At the CCSD(T)//ωB97X-D3(BJ) level, the process e⁻ + Hf(NCO)<sub>2</sub> → Hf(NCO)⁻ + NCO (DEA, gas phase) (remark: not checked against measurements) shows a reaction threshold energy from thermochemistry at 0 K of 4.89 eV.
According to PBE0-D3(BJ)//ωB97X-D3(BJ), the gas-phase ion-pair formation e⁻ + GeMe(OMe)3 → Ge(OMe)3⁺ + CH3⁻ + e⁻ (remark: not checked against measurements) has a reaction threshold energy from thermochemistry at 0 K of 10.53 eV.
At the CCSD(T)//ωB97X-D3(BJ) level, the gas-phase dissociative ionization e⁻ + SeOF2 → SeOF⁺ + F + 2 e⁻ (remark: not checked against measurements) shows a reaction threshold energy from thermochemistry at 0 K of 13.51 eV.
At the r2SCAN-D4//ωB97X-D3(BJ) level, the gas-phase dissociative ionization e⁻ + SbH2(SMe) → SbH2 + SMe⁺ + 2 e⁻ (remark: not checked against measurements) shows a reaction threshold energy from thermochemistry at 0 K of 11.35 eV.
At the CCSD(T)//ωB97X-D3(BJ) level, the gas-phase electron–CF<sub>3</sub>I collision process yielding the CF<sub>2</sub>I⁺ fragment ion, a neutral F atom and 2 free electrons shows a reaction threshold energy from thermochemistry at 0 K of 13.19 eV.
According to r2SCAN-D4//ωB97X-D3(BJ), the CF<sub>3</sub>CH<sub>2</sub> + H⁻ channel of DEA to gaseous CH<sub>3</sub>CF<sub>3</sub> (parent molecule: 1,1,1-trifluoroethane) (remark: not checked against measurements) has a reaction threshold energy from thermochemistry at 0 K of 3.59 eV.
At the ωB97M-V//ωB97X-D3(BJ) level, the reaction ReO(OH)(g) + e⁻ → ReO⁺(g) + OH(g) + 2e⁻ (remark: not checked against measurements; a ground state's spin is unsure) shows a reaction threshold energy from thermochemistry at 0 K of 13.66 eV.
At the PBE0-D3(BJ)//ωB97X-D3(BJ) level, the process e⁻ + Si(SiH<sub>3</sub>)Cl<sub>2</sub> → SiCl<sub>2</sub>⁻ + SiH<sub>3</sub> (DEA, gas phase) (remark: not checked against measurements) shows a reaction threshold energy from thermochemistry at 0 K of 0.40 eV.